Simulation summary

B2GP-PLYP-D3(BJ)//ωB97X-D3(BJ) gives the gas-phase dissociative electron attachment e⁻ + Cu(OiPr) → Cu + OiPr⁻ (remark: not checked against measurements) a thermochemical threshold E_th(0 K) of 0.91 eV.
CCSD(T)//ωB97X-D3(BJ) gives the gas-phase dissociative ionization e⁻ + InCpMe → InMe + Cp⁺ + 2 e⁻ (remark: not checked against measurements) a thermochemical threshold E_th(0 K) of 9.58 eV.
B2GP-PLYP-D3(BJ)//ωB97X-D3(BJ) predicts that the gas-phase dissociative electron attachment e⁻ + Mn(MeCp)(CO)2 → Mn(CO)2 + MeCp⁻ (remark: not checked against measurements; a ground state's spin is unsure; spin-contaminated) has a thermochemical threshold E_th(0 K) of 2.15 eV.
r2SCAN-D4//ωB97X-D3(BJ) predicts that dissociative electron attachment to gas-phase AlOF2 yielding AlF2⁻ + O (remark: not checked against measurements) has a thermochemical threshold E_th(0 K) of 2.79 eV.
CCSD(T)//ωB97X-D3(BJ) gives the gas-phase dissociative ionization e⁻ + GaMeBr → GaBr + CH3⁺ + 2 e⁻ (remark: not checked against measurements) a thermochemical threshold E_th(0 K) of 10.64 eV.
CCSD(T)//ωB97X-D3(BJ) predicts that the gas-phase ion-pair process e⁻ + Sb(NH2)3 → Sb(NH2)2⁺ + NH2⁻ + e⁻ (remark: not checked against measurements) has a thermochemical threshold E_th(0 K) of 8.66 eV.
PBE0-D3(BJ)//ωB97X-D3(BJ) predicts that electron-impact ion-pair formation from gas-phase TeI4 giving TeI3⁺ and I⁻ (remark: not checked against measurements) has a thermochemical threshold E_th(0 K) of 5.52 eV.
B2GP-PLYP-D3(BJ)//ωB97X-D3(BJ) gives the gas-phase dissociative ionization e⁻ + TaO2F → TaO2 + F⁺ + 2 e⁻ (remark: not checked against measurements) a thermochemical threshold E_th(0 K) of 23.29 eV.
PBE0-D3(BJ)//ωB97X-D3(BJ) gives the gas-phase EI fragmentation WO2Br + e⁻ → [WO2]⁺ + Br + 2e⁻ (remark: not checked against measurements) a thermochemical threshold E_th(0 K) of 12.98 eV.
B2GP-PLYP-D3(BJ)//ωB97X-D3(BJ) gives the gas-phase EI fragmentation SiHCl + e⁻ → [SiCl]⁺ + H + 2e⁻ (remark: not checked against measurements) a thermochemical threshold E_th(0 K) of 10.28 eV.
B2GP-PLYP-D3(BJ)//ωB97X-D3(BJ) predicts that the gas-phase dissociative electron attachment e⁻ + Nb(NtBu)Br3 → NbBr3⁻ + NtBu (remark: not checked against measurements; the double hybrid and the other functionals disagree) has a thermochemical threshold E_th(0 K) of 3.99 eV.
PBE0-D3(BJ)//ωB97X-D3(BJ) predicts that the dissociative (e,2e) reaction of gas-phase PtCl3 leading to neutral PtCl2 and the Cl⁺ ion (remark: not checked against measurements) has a thermochemical threshold E_th(0 K) of 14.89 eV.
PBE0-D3(BJ)//ωB97X-D3(BJ) gives the gas-phase ion-pair process e⁻ + GeCl(OH)3 → GeCl(OH)2⁺ + OH⁻ + e⁻ (remark: not checked against measurements) a thermochemical threshold E_th(0 K) of 10.61 eV.
PBE0-D3(BJ)//ωB97X-D3(BJ) predicts that the gas-phase dissociative electron attachment e⁻ + MoO2(NMe2)2 → MoO2(NMe2)⁻ + NMe2 (remark: not checked against measurements) has a thermochemical threshold E_th(0 K) of 1.89 eV.
ωB97M-V//ωB97X-D3(BJ) gives the gas-phase dissociative ionization e⁻ + BeH2 → BeH + H⁺ + 2 e⁻ (remark: not checked against measurements) a thermochemical threshold E_th(0 K) of 17.57 eV.
CCSD(T)//ωB97X-D3(BJ) gives the OH⁻ + SnCl fragmentation channel in DEA to gaseous SnCl(OH) (remark: not checked against measurements) a thermochemical threshold E_th(0 K) of 2.26 eV.
r2SCAN-D4//ωB97X-D3(BJ) predicts that dissociative electron attachment to gas-phase SiOClBr yielding SiOCl⁻ + Br (remark: not checked against measurements) has a thermochemical threshold E_th(0 K) of 0.66 eV.
ωB97M-V//ωB97X-D3(BJ) predicts that the gas-phase EI fragmentation HfCl4(PH3) + e⁻ → [HfCl3(PH3)]⁺ + Cl + 2e⁻ (remark: not checked against measurements) has a thermochemical threshold E_th(0 K) of 11.22 eV.
B2GP-PLYP-D3(BJ)//ωB97X-D3(BJ) predicts that the gas-phase ion-pair formation e⁻ + AsOBr → AsBr⁺ + O⁻ + e⁻ (remark: not checked against measurements) has a thermochemical threshold E_th(0 K) of 12.46 eV.
B2GP-PLYP-D3(BJ)//ωB97X-D3(BJ) predicts that the gas-phase dissociative electron attachment e⁻ + SnMe2(iPr) → SnMe2⁻ + iPr (remark: not checked against measurements) has a thermochemical threshold E_th(0 K) of 0.60 eV.
PBE0-D3(BJ)//ωB97X-D3(BJ) predicts that the gas-phase EI fragmentation OsOCl3 + e⁻ → [OsOCl2]⁺ + Cl + 2e⁻ (remark: not checked against measurements) has a thermochemical threshold E_th(0 K) of 11.75 eV.
ωB97M-V//ωB97X-D3(BJ) gives the gas-phase dissociative ionization e⁻ + MoMeF2 → MoF2 + CH3⁺ + 2 e⁻ (remark: not checked against measurements) a thermochemical threshold E_th(0 K) of 12.38 eV.
PBE0-D3(BJ)//ωB97X-D3(BJ) predicts that the gas-phase dissociative ionization e⁻ + AlMe(PH3) → AlMe⁺ + PH3 + 2 e⁻ (remark: not checked against measurements) has a thermochemical threshold E_th(0 K) of 7.82 eV.
PBE0-D3(BJ)//ωB97X-D3(BJ) gives the gas-phase dissociative electron attachment e⁻ + n-C6H14 → nBu⁻ + C2H5 (parent molecule: hexane) (remark: not checked against measurements) a thermochemical threshold E_th(0 K) of 3.74 eV.